compound & case & functional & remark & result \\
\hline
InP(100)-(2×2), ending in P dimers with one H each & etch step *In + *PH + HF(g) + HF(g) → *In-F + *PH-H + HF(g) (HF splitting its H-F bond over In and PH, with a second HF as the proton's relay), surface area of 1.39 nm² per cell & r²SCAN+rVV10 & the relay never takes the proton & zero-point vibrational energy correction to the barrier from the adsorbed state -0.08 eV; ΔZPE of the transition state relative to the separated reactants 0.04 eV \\
interstitial hydrogen close to the interface between Si$_{3}$N$_{4}$ and GaN(1-100) & 0.8 Å inside a-Si$_{3}$N$_{4}$ from interface 2, coordinated by 1 N (q = +1) or by 1 Ga and 1 Si (q = -1) & HSE06 & one site in one model; a metastable level; this method missed its lab check; includes rebonding & optical (vertical) defect level for charge 0 → -1, referenced to the valence band edge of GaN 3.47 eV; E$_{relax}$ after vertical transition (0 → -1) 1.77 eV; 1D configuration coordinate offset ΔQ, charge states 0/-1 8.5 amu^½ Å \\
amorphous In-Ga-Zn-O (In:Ga:Zn = 2:1:3) & O atom (bonded to 3 In; to 3 In and 1 Zn without the defect; 2.45 Å from the defect) at an O vacancy (charge +2; the missing O was bonded to 3 In and 1 Zn; nearest metals In at 2.1 Å, In at 2.4 Å, In at 2.7 Å, Zn at 2.8 Å and Zn at 3.4 Å) & HSE06 on r²SCAN geometries & such values missed their lab check; a learned potential made the glass; includes a lasting rearrangement of the glass & ¹⁷O QCC (C_Q) 3.93 MHz \\
Cu(acac)2* → Cu(CH$_{3}$C(O)CHC(CH$_{2}$)O)(acac)* + H* step on Al-terminated θ-CuAl$_{2}$(001) with 1.6 CH$_{3}$CH(CH$_{2}$)CH$_{3}$ per 100 Å² preadsorbed & 1.83 nm² cell, acac: acetylacetonate & harmonic transition-state theory on RPBE//rev-vdW-DF2 & the surface itself rearranges; a bond is so stretched that an adsorbate may be little more than its pieces; the layer rearranges into a lower form than its reference; an adsorbed state may be short-lived; it may split as it lands; counts from the reactant's rearranged layer; may be too fast, as any rise to the separated fragments isn't counted & log₁₀ of the forward rate constant k$_{f}$ (s⁻¹) at 200 °C 0.9; log₁₀ of the forward rate constant k$_{f}$ (s⁻¹) at 300 °C 2.9; log₁₀ of the forward rate constant k$_{f}$ (s⁻¹) at 400 °C 4.2 \\
zincblende SiGe & Nb$_\text{Si}$, chemically ordered alloy, most stable configuration at every charge state & HSE06 & not checked against measurements & algebraically smallest eigenvalue of P$_{ij}$, the elastic dipole tensor, in the 0 charge state (positive if the crystal expands) 4.9 eV; middle principal value of the elastic dipole tensor P$_{ij}$ at q = 0 (positive = expands the crystal) 4.9 eV; largest principal value of the elastic dipole tensor in charge state 0 (positive for lattice expansion) 7.6 eV \\
non-crystalline In-Zn oxide of metal composition In:Zn = 5:1 & Zn atom (bonded to 3 O; to 4 O without the defect; 1.61 Å from the defect) at an O vacancy with one H 2.3 Å away (charge -1; as H on metal; the missing O was bonded to 1 In and 2 Zn; the metals nearest to the vacant site are Zn at 1.5 Å, Zn at 1.6 Å, In at 1.8 Å, In at 3.0 Å and In at 3.7 Å) & LAK on r²SCAN geometries & such values missed their lab check; a learned potential made the glass; it may ionize in a larger cell; metals trap two of the electrons, and in HSE06 such forms are almost never as stable as charge +1 & ⁶⁷Zn quadrupole coupling constant (C_Q) -14.0 MHz \\
NbSi$_{2}$(10-12) slab with one Rh atom substituted at the Nb site 0.7 Å below its Si-terminated surface & - & r²SCAN+rVV10 on rescaled rev-vdW-DF2 geometries & the same calculation in rev-vdW-DF2 missed its lab check on pure metals & energy to replace one niobium atom with rhodium using the elemental solids as reservoirs -0.29 eV; ΔE$_{seg}$ (this site minus the equivalent site at 4.1 Å depth) -1.28 eV \\
reaction Ru(chd)(CO)3* → Ru(chd)(CO)2* + CO* on Al-terminated RuAl(100) precovered with 14.9 Al per nm² & 1.61 nm² cell, chd: 1,3-cyclohexadiene & harmonic transition-state theory on r²SCAN+rVV10//rev-vdW-DF2 & the same calculation in rev-vdW-DF2 missed its lab check on clean surfaces' barriers; the surface itself rearranges; the saddle has no imaginary mode on a rigid slab; the layer is metastable; may be too fast, as any rise to the separated fragments isn't counted & log₁₀ of the forward rate constant k$_{f}$ (s⁻¹) at 200 °C 13.0; log₁₀ of the forward rate constant k$_{f}$ (s⁻¹) at 300 °C 13.1; log₁₀ of the forward rate constant k$_{f}$ (s⁻¹) at 400 °C 13.1 \\
third transition state in the aqueous cleavage of the Zr-O bond of Zr(OH)3-OZr(OH)3 (a cluster model of ZrO2) by two HF & 3 further explicit waters, etchant at 1 mol/L, its parts already together, a path on which the metal first binds the new group; at this point: Zr-F forms & B3LYP-D4/C-PCM & - & Zr–O distance to the leaving group 2.136 angstrom; imaginary frequency magnitude 109 cm⁻¹; Zr-F distance (forming bond) 2.857 angstrom; attack angle relative to the bond to the leaving group 68 ° \\
bare AlN(10-10) & ordered monolayer of the thiol C11H22S (R-SH → RS* + H*, R = undec-10-enyl, H* on a surface anion) & r²SCAN+rVV10 on rev-vdW-DF2 geometries & this kind of calculation missed its lab check & packing density with the lowest energy per molecule among 2.59, 3.24 and 4.32 3.24 molecules/nm² \\
amorphous In-Ga-Zn-O (In:Ga:Zn = 1:3:6) & Zn atom (bonded to 4 O; to 5 O without the defect; 3.52 Å from the defect) at an O vacancy holding one H (charge +1; as H on metal; the missing O was bonded to 1 Ga and 3 Zn; nearest metals Zn at 1.6 Å, Ga at 2.3 Å, Zn at 2.5 Å, Ga at 3.0 Å and Zn at 3.2 Å) & r²SCAN & such values missed their lab check; a learned potential made the glass & ⁶⁷Zn quadrupole coupling constant (C_Q) 15.4 MHz; asymmetry parameter of the nuclear quadrupole interaction 0.86 \\
reconstructed, unterminated β-Si$_{3}$N$_{4}$(0001) slab & one impact of a neutral 75 eV Ar atom, normal incidence, aimed 0.1 Å from the highest Si atom, along a line passing 0.10 Å from Si 0.6 Å below the top and 1.66 Å from N at the top, slab at 0 K & r²SCAN molecular dynamics & the slab is thin for this impact; one trajectory, not a mean & final kinetic energy of the remaining atoms after 278 fs 6.66 eV; final ΔE$_{pot}$ (t = 278 fs) 18.31 eV; time-integrated power lost through damping to the surrounding solid at the end of the 278 fs trajectory 47.99 eV \\